We ran r2SCAN+rVV10 on the reaction H(g) → H(surface) on Ge(110) terminated with 1 ML H (one per top Ge atom) and carrying an extra 8.8 H/nm² (1.36 nm² cell) (remark: this method missed its lab check on metals; a rebuilt layer, which a real surface needn't reach) and found that its mean differential reaction energy over the range from zero to this coverage is -2.14 eV.
When the reaction BH3* → BH2* + H* on Ru(10-15) precovered with 11.8 B per nm² (1.35 nm² cell) is calculated with harmonic transition-state theory on r2SCAN+rVV10//rev-vdW-DF2 (remark: the same calculation in rev-vdW-DF2 missed its lab check on clean surfaces' barriers), the base-10 logarithm of the forward reaction rate constant in s⁻¹ at 200 °C is 11.9, the base-10 logarithm of the forward reaction rate constant in s⁻¹ at 300 °C is 12.2, the base-10 logarithm of the forward reaction rate constant in s⁻¹ at 400 °C is 12.4, the log10 of the backward rate constant in site⁻¹ s⁻¹ at 300 °C and unit coverages is 10.0 and the base-10 logarithm of the reactive sticking coefficient at 300 °C is 0.0.
When the removal of one surface atom as SiBr3(g) on HBr-adsorbed Si(100) (θ = 5.1 HBr/nm², clean starting surface: p(2×2), buckled dimers) (1.18 nm² cell) is calculated with HSE06//r2SCAN+rVV10 (remark: not checked against measurements; a rebuilt layer, which a real surface needn't reach; an upper bound), the lowest removal energy found among the sites, with any ligands supplied by the surface is 2.62 eV.
When inward hopping of C at the Al termination of Al3Ta(110) (1.4 C atoms/nm², from its most stable site up to 2.15 Å deep to that 2.15 to 5 Å deep) is calculated with BEEF-vdW + harmonic transition-state theory on rescaled rev-vdW-DF2 geometries and vibrations (remark: not checked against measurements; a whole plane shifted sideways, so it may depend on the slab's size; a lower route may have been missed), the decimal logarithm of the rate constant k in reciprocal seconds at 200 °C is -13.2, the decimal logarithm of the rate constant k in reciprocal seconds at 300 °C is -8.6 and the decimal logarithm of the rate constant k in reciprocal seconds at 400 °C is -5.3.
When the reaction Si-Si + H2 → Si-H + H-Si of one molecule with one Si-Si bond in x = 1.75 composition of a-SiOₓ modeled by Si40O70 (at one 2.33 Å bond picked for a low transition state and as typical, with the attacked Si bonded to 3 O and 1 Si, and the leaving Si to 2 O and 2 Si at angles of 103°, 113° and 114° to the bond, in the product) is calculated with r2SCAN+rVV10 (remark: the glass is a bond-switching model), the separation between the attacked Si and the departing Si is 3.13 Å, the Si–H distance (attacked atom to the molecule's attacking atom) is 1.47 Å, the H···H distance (attacking atom of the molecule to transferred atom) is 2.14 Å and the r(leaving Si···transferred H) is 1.47 Å.
We ran r2SCAN with HSE06 band edges on Cd on Zr's site in HfZrO4 (P21) (an ordered alloy) (remark: a further charge may be stable) and found that its highest stable charge state is 0.00 e and its lowest charge state that is stable is -2 e.
We ran rev-vdW-DF2 on Ni(CH3CH(CH3)NCHCHNC(CH3)CH3)(iPr-dad) adsorbed on Ni(111) (iPr-dad: 1,4-diisopropyl-1,4-diazabutadiene) (remark: close to its periodic image, so may depend on the cell's size) and found that its longest Ni–N bond in the adsorbed species is 1.91 Å.
We ran LAK on r2SCAN geometries on an O atom (bonded to 3 Ga; 2.33 Å from the defect) at an O vacancy (charge +2; the missing O was bonded to 3 Ga; nearest metals Ga at 1.9 Å, Ga at 2.4 Å, Ga at 2.7 Å, Ga at 3.0 Å and Ga at 3.2 Å) in am-Ga2O3 (remark: such values missed their lab check; a learned potential made the glass) and found that its ¹⁷O quadrupolar coupling constant C_Q is 5.56 MHz.
When the reaction WF6 → WF5* + F* (dissociative adsorption) on m-HfO2(-111) (clean) (1.31 nm² cell) is calculated with r2SCAN+rVV10, the Bader charge of the reacting Hf atom at the transition state is 2.76 e, the Bader charge of the reacting O atom at the transition state is -1.08 e, the Bader charge of the reacting W atom at the transition state is 3.38 e and the Bader charge of the reacting F atom at the transition state is -0.74 e.
When an N atom (in C6H17HfN2; bonded to 2 C and Hf; one of 2 alike) of the adsorbed product of the step O-Hf(NEtMe)3* + H2 → O-HfH(NEtMe)2* + HNEtMe (earlier: Hf(NEtMe)4 binds at O-H and loses NEtMe as HNEtMe) on α-cristobalite SiO2 (101) with silanol number α_OH = 4.9 nm⁻² (single silanols) (coverage 0.61 per nm²) is calculated with HSE06 ΔSCF on r2SCAN+rVV10 geometries (remark: not checked against measurements; the product may have lower forms), the N 1s binding energy shift vs. N bound to 2 C and Hf in gaseous TEMAH is 0.05 eV.
We ran hybrid DFT (HSE06) on a Zn atom occupying an Y lattice site in bixbyite Y2O3 (charge -2, spin 1/2, on the Y site with 6 O at a mean 2.28 Å, about C1 symmetry, nucleus: O with 1 Zn at 2.01 Å and 3 Y at 2.23 to 2.29 Å, 2.01 Å from the atom with the most spin) (remark: this charge is never the stable one) and found that its a_iso(¹⁷O) is -56.9 MHz, its uniaxial hyperfine constant b of the oxygen-17 nucleus (A∥ = a + 2b) is -9.75 MHz, its e²qQ/h for ¹⁷O is -2.15 MHz, its quadrupole asymmetry parameter is 0.30, its integrated spin magnetization in the atom's Voronoi volume is 0.070 electrons and its l = 0 projected spin population in the atom's PAW sphere is 0.007 electrons.
When tungsten replacing aluminum at a Σ9 (221)/[1-10] symmetrical tilt grain boundary in RuAl with the CsCl structure (1.25 solute atoms per nm²) is calculated with LAK + Landauer transport (remark: the same calculation in r2SCAN missed its lab check on pure metals' clean boundaries; the solute hardly binds there; the solute's site lies off the boundary plane; may not be converged), the RA_doped − RA_clean is 0.119 fΩ m², the specific resistance (resistance × area) is 1.02 fΩ m², the average reflection probability R is 58.4 % and the area-normalized Landauer conductance is 0.5725 ×10¹⁵ S/m².
When an In atom (with a share of the trapped electrons; neighbours O at 2.12, 2.18 and 2.50 Å; nearest metal Zn at 2.68 Å; 3.03 Å from the defect) at an O vacancy holding one H (charge -1; as H on metal; the missing O was bonded to 2 In and 2 Zn; nearest metals Zn at 1.9 Å, In at 2.1 Å, Zn at 2.7 Å, In at 3.0 Å and Ga at 3.2 Å) in amorphous In-Ga-Zn oxide (In:Ga:Zn = 1:1:2) is calculated with LAK on r2SCAN geometries (remark: such values missed their lab check, which had only other elements; a learned potential made the glass; metals trap two of the electrons, and in HSE06 such forms are almost never as stable as charge +1), the C_Q (e²qQ/h) of ¹¹⁵In is 413 MHz and the η (EFG) is 0.87.
When the third transition state in the aqueous cleavage of the Si-Si bond of Si(SiH3)F2-SiH3 (a cluster model of silicon) by F⁻ (4 further explicit waters, etchant at 1 mol/L, associative path; at this point: Si-O forms and 2 H transfers) is calculated with ωB97M-V/SMD//B3LYP-D4, the partial charge on the central Si from IAO population analysis is 1.65 e, the net atomic charge of the leaving Si from IAO population analysis is -0.08 e and the WBI(Si–O, forming) is 0.38.
We ran r2SCAN with a full core hole on an O atom (neighbours Ga at 1.87 Å (which has 5 O), In at 2.08 Å (4 O), In at 2.21 Å (5 O); 1.61 Å from the defect) at an O vacancy (charge +2; the missing O was bonded to 2 In, 1 Ga and 1 Zn; nearest metals In at 2.1 Å, Ga at 2.4 Å, In at 2.7 Å, Zn at 2.7 Å and In at 3.5 Å) in amorphous In-Ga-Zn oxide (In:Ga:Zn = 2:1:1) (1 eV broadening, energy scale calibrated to ZnO's measured peak) (remark: such values missed their lab check; a learned potential made the glass) and found that its O K-edge absorption onset at a cross section of 0.25 Mb is 531.78 eV, its spectral centroid E_c of the oxygen K-edge absorption in the range 528 to 548 eV is 538.57 eV, its oxygen K-edge absorption peak energy (1st of 3 peaks) is 533.8 eV, its O K-edge absorption peak energy (2nd of 3 peaks) is 537.4 eV and its energy of the 3rd of 3 absorption maxima at the oxygen K edge is 544.2 eV.
We ran r2SCAN+rVV10//rev-vdW-DF2 on Rh(MeCp)(chd) adsorbed on Rh(211) precovered with 11.2 H per nm² (1.78 nm² cell, chd: 1,3-cyclohexadiene) (remark: the same calculation in rev-vdW-DF2 missed its lab check on clean surfaces; an adsorbate's ring lies on the surface, and has nearly left its metal; the slab's lower magnetic state isn't used) and found that its adsorption energy, with more negative values meaning stronger binding is -3.06 eV and its coverage-induced change in adsorption energy from the clean surface (positive if weaker) is 0.64 eV.
We ran r2SCAN+rVV10 on the reaction GaCl3(g) → GaCl2* + Cl* (dissociative adsorption) at two atoms of one trimer (bare As and bare As) on InAs (111)B (clean, 2x2 reconstruction) (1.92 nm² cell) and found that its zero-point vibrational contribution to the activation energy out of the adsorbed precursor state is -0.02 eV, its zero-point correction to E_TS, with the separated reactants as the zero of energy is -0.01 eV, its change in the pre-reaction adsorption energy on including ZPE is 0.02 eV and its zero-point vibrational energy (ZPVE) correction to the reaction energy of the product relative to the separated reactants is 0.01 eV.
We ran ωB97M-V/C-PCM//B3LYP-D4 on the Si-O bond-breaking step in wet etching of Hf silicate by aqueous HF plus H3O⁺ (cluster model SiF3-OHf(OH)3) (3 further explicit waters, etchant at 1 mol/L, its parts already together, associative path) (remark: this method missed its lab check; the metal has fewer neighbors than in many solids, so may react far more easily than its film; the metal may hold too few waters; forms with a further bridge, which can be much lower, were left out) and found that its ΔG‡(25 °C, largest rise from reactants or any earlier minimum) is 42.3 kJ mol⁻¹ and its common logarithm of the transition-state theory (TST) rate per bond per second with 1 molar pre-associated etchant at 25 °C is 5.4.
We ran PBEsol on r2SCAN+rVV10 geometries on a slab model of the tetragonal ZrO2 (101) surface (P42/nmc, free-standing, 6 cation layers) (indexed on a 3.6 × 3.6 × 5.2 Å cell, bare, doped with 1 Ca for Zr and 1 O vacancy per 45 Å² cell, dopants in the second cation layer) (remark: the same calculation in r2SCAN+rVV10 missed its lab check; the doped film is only metastable with the dopants in the middle; includes a rearrangement of a face with the dopants in the middle) and found that its segregation energy of calcium relative to the middle of the film, negative if favourable is -0.796 eV per Ca.
We ran r2SCAN on HSE06 geometries on a missing Ga atom adjacent to an In atom occupying a Ga lattice site in wurtzite GaN (P63mc, #186) (charge -2, spin 1/2, about Cs symmetry, nucleus: N with 2 Ga at 1.90 Å and 1 In at 2.07 Å, with the most spin) and found that its C_Q(¹⁴N) is 3.54 MHz and its integrated spin magnetization in the atom's Voronoi volume is 0.763 electrons.
We ran hybrid DFT (HSE06) on a Cr atom occupying a La lattice site in A-La2O3 (charge -2, spin 5/2, about C1 symmetry, nucleus: La with 7 O at 2.39 to 2.76 Å, 5.4 Å from the atom with the most spin) (remark: hardly checked against measurements for such a metal; this charge is never the stable one; the ground state is unsure; the isotropic part lacks core polarization) and found that its isotropic hyperfine constant a_iso of ¹³⁹La is 2.44 MHz and its lanthanum-139 axial hyperfine parameter b (with A∥ = a + 2b) is 0.26 MHz.
When a Ga atom (bonded to 4 O; 2.85 Å from the defect) at an O vacancy with one H 2.8 Å away (charge -1; as H on metal; the missing O was bonded to 2 Ga and 2 Zn; the metals nearest to the vacant site are Ga at 1.5 Å, Ga at 1.6 Å, Zn at 2.5 Å, Zn at 2.8 Å and Ga at 3.6 Å) in underdense amorphous InGaZnO4 of density 5.24 g/cm³ is calculated with HSE06 on r2SCAN geometries (remark: such values missed their lab check; a learned potential made the glass; metals trap two of the electrons, and in HSE06 such forms are almost never as stable as charge +1; the sign means little, as η is near 1), the gallium-71 quadrupolar coupling C_Q is 16.6 MHz.
When the Ni(CH2CHCH2)2* + H* → Ni(CH2CHCH2)* + CH3CHCH2* step on the (111) surface of NiSi, Ni/Si-terminated and precovered with 2.6 H per nm² (1.16 nm² cell) is calculated with RPBE//rev-vdW-DF2 (remark: the layer rearranges into a higher form than its reference, and a lower one may exist), the energy barrier measured from the isolated adsorbed reactants is 0.59 eV and the transition-state energy relative to that on the clean surface, both referenced to the gas phase is 0.45 eV.
We ran r2SCAN with a full core hole on an O atom (of a hydroxyl; neighbours Ga at 2.04 Å (which has 5 O), In at 2.22 Å (6 O), In at 2.41 Å (6 O); H at 0.972 Å; 0.97 Å from the defect) at interstitial H (charge +1; as a hydroxyl; nearest metals Ga at 2.5 Å, In at 2.6 Å, In at 2.8 Å, In at 3.1 Å and In at 3.3 Å) in amorphous In-Ga-Zn-O (In:Ga:Zn = 3:2:1) (1 eV broadening, energy scale calibrated to ZnO's measured peak) (remark: not checked against measurements; a learned potential made the glass) and found that its O K-edge σ_abs at peak 1 of 3 is 1.51 Mb, its cross section at the 2nd of 3 maxima in the O K-edge NEXAFS is 0.89 Mb and its photoabsorption cross-section σ at the 3rd of 3 O K-edge peaks is 0.71 Mb.
When the reaction Mg-O + NH3 → Mg-NH2 + H-O of one molecule with one Mg-O bond in CaMgSi2O6 in non-crystalline form (at one 1.97 Å bond picked for a low product, with the attacked Mg bonded to 4 O, and the leaving O to 1 Si and 2 Mg at angles of 112° and 125° to the bond) is calculated with r2SCAN+rVV10 (remark: a learned potential made the glass; other bonds change too; the attacked bond doesn't fully break), the zero-point energy (ZPE) contribution to the transition state energy, referenced to the isolated molecule and the empty glass is 0.08 eV and the zero-point energy correction to the reaction energy (relative to the free gas and the empty glass) is 0.10 eV.
When the protolytic cleavage of a ligand from PtCl2(CO)2 by CH3C(O)OH yielding Pt(CH3C(O)O)Cl(CO)2 and HCl in the gas phase is calculated with ωB97M-V//ωB97X-D3(BJ) (remark: this method missed its lab check on activation energies), the enthalpy of the singlet transition state for step 2 of 2 relative to the separated reactants at 298 K is 16.2 kJ mol⁻¹.
When the gas-phase dissociation NbF4(NEtMe) → NbF4 + NEtMe is calculated with r2SCAN-D4//ωB97X-D3(BJ) (remark: not checked against measurements), the ΔE_diss(0 K) is 3.07 eV.
We ran RPBE on r2SCAN geometries on a K atom occupying a Pd lattice site in palladium silicide (Pd2Si) (P-62m, #189) (the lowest of the inequivalent sites) (remark: not checked against measurements) and found that its dissolution energy of K with elemental bulk K and Pd as reference states is 2.60 eV.
We ran HSE06 on r2SCAN geometries on an O atom (bonded to 2 Ga and 1 Zn; 3.11 Å from the defect) at an O vacancy holding one H (charge +1; as H on metal; the missing O was bonded to 1 Ga and 2 Zn; nearest metals Zn at 2.0 Å, Ga at 2.1 Å, Zn at 2.3 Å, Ga at 2.9 Å and Ga at 3.2 Å) in amorphous Ga-Zn oxide (Ga:Zn = 1:1) (remark: such values missed their lab check; a learned potential made the glass; the sign means little, as η is near 1) and found that its ¹⁷O quadrupolar coupling constant C_Q is -4.00 MHz.
We ran DFT-PBEsol on adsorbed atomic Si on the (111) surface of Cu (Fm-3m, #225) (unreconstructed, with the B step (close-packed, with a triangular microfacet), on the vicinal (332) surface with terraces 11.7 Å wide, one Si per 7.6 Å of step, with Si in the terrace's middle, bonded to 3 Cu of the terrace) and found that its perpendicular distance d_⊥ above the bulk-terminated terrace is 1.62 Å and its d_min(Si-Cu) is 2.23 Å.
We ran CCSD(T)//PBE0-D3(BJ) on the gas-phase reaction Cu(EtCp) → Cu + EtCp (remark: not checked against measurements; the program warned about an electronic state) and found that its bond-breaking enthalpy at 298 K is 250.7 kJ mol⁻¹.
We ran hybrid DFT (HSE06) on Mg at a substitutional site adjacent to Be at a substitutional site in C (Fd-3m, #227) (charge 0, spin 1, about C3v symmetry, nucleus: C with 4 C at 1.54 to 1.55 Å, 2.52 Å from the atom with the most spin, mean of 3 alike) and found that its ¹³C hyperfine A-tensor eigenvalue closest to zero is 1.72 MHz, its ¹³C hyperfine tensor eigenvalue with the second-largest absolute value is 3.40 MHz, its largest-magnitude principal component of the carbon-13 HFC tensor is 3.69 MHz and its core-polarization contribution to the ¹³C isotropic hyperfine coupling constant is -0.83 MHz.